First-principles data

amorphous InGaZnO4 of low density (5.24 g/cm³), Ga atom (neighbours O at 1.84, 1.85, 1.90 and 1.91 Å; nearest metal Zn at 3.07 Å; 2.88 Å from the defect) at interstitial H (charge +1; as a hydroxyl; nearest metals In at 2.4 Å, In at 2.6 Å, Ga at 2.9 Å, Ga at 3.0 Å and Zn at 3.2 Å); LAK on r2SCAN geometries (remark: such values missed their lab check; a learned potential made the glass); ⁷¹Ga quadrupolar coupling constant C_Q: 28.6 MHz; quadrupolar asymmetry: 0.26